We ran DFT-r2SCAN on SrIn4Ga [Cmcm] and found that its imaginary part of the interband dielectric function at 0.5 eV is 137, its imaginary part of the interband dielectric function at 0.75 eV is 96, its imaginary part of the interband dielectric function at 1 eV is 62, its imaginary part of the interband dielectric function at 1.25 eV is 46, its imaginary part of the interband dielectric function at 1.5 eV is 40 and its imaginary part of the interband dielectric function at 2 eV is 25.